Calculated properties

formula	space group	case	functional	remark	E$_{form}$ [eV]
Ir$_4$SiZn$_3$	I4/mmm	neutral O in an interstitial position (O$_\text{i}$), 32-atom cell, from the pure elements	LDA	doubtful: it includes the strain energy of another functional's geometry	0.60
Al$_5$In$_2$Sb$_7$	Imm2	neutral antisite Al on the In sublattice (AlIn), 28-atom cell, from the pure elements	PET-OMat-S (machine-learned potential)	-	-0.09
LiO$_6$RuSr$_2$	Fm$\bar{3}$m	neutral vacant Ru site (VRu), 40-atom cell, from the pure elements	GGA-PBEsol	-	12.66
Sc2MnS4	Fd-3m	neutral S vacancy, 28-atom cell, from the pure elements	PET-OMat-S (machine-learned potential)	not the ground state	3.72
AlCuMg$_3$PtY$_3$	P3	neutral antisite Al on the Mg sublattice (AlMg), 27-atom cell, from the pure elements	r2SCAN+SOC	doubtful: it includes the strain energy of another functional's geometry	-0.66
Y4GeBiSe2	P2/m	neutral C interstitial, 32-atom cell, from the pure elements	HSE	doubtful: it includes the strain energy of another functional's geometry	2.40
B$_2$NiRu$_2$	P4/mbm	neutral vacant B site (VB), 40-atom cell, from the pure elements	GGA-PBEsol	-	0.84
CdHgMg$_2$Te$_4$	Amm2	neutral vacant Mg site (VMg), 32-atom cell, from the pure elements	SevenNet-0 (machine-learned potential)	-	2.30
As$_4$Cu$_4$Sr$_3$	P$\bar{3}$m1	neutral vacant Cu site (VCu) (3-fold site), 33-atom cell, from the pure elements	r²SCAN	-	0.59
HfNi$_4$Si$_2$	P4$_2$/mnm	neutral antisite Ni on the Si sublattice (NiSi), 28-atom cell, from the pure elements	GGA-PBEsol	-	2.08
Cd4SSe2Te	Amm2	neutral Te-on-S antisite, 32-atom cell, from the pure elements	MACE-MPA-0 (machine-learned potential)	-	0.22
Cr$_3$MoV$_4$	Pmmm	neutral vacant Cr site (Va$_\text{Cr}$) (14-fold site), 32-atom cell, from the pure elements	r²SCAN	-	2.88
Al8Ge	I4/mmm	neutral Al vacancy (next to 11 Al and 1 Ge), 27-atom cell, Ge-rich	r²SCAN	doubtful	0.59
CNS$_2$Y$_4$	P$\bar{3}$m1	neutral antisite S on the N sublattice (SN), 32-atom cell, from the pure elements	GGA-PBEsol	doubtful	0.00
As$_8$Ga$_5$In$_3$	Fmm2	neutral antisite Ga on the In sublattice (GaIn) (site 2 of 2), 32-atom cell, from the pure elements	SevenNet-l3i5 (machine-learned potential)	-	-0.18
InLaSr$_2$Te$_4$	P2/m	neutral vacant Sr site (VSr) (site 1 of 2), 32-atom cell, from the pure elements	GGA-PBEsol	doubtful	3.84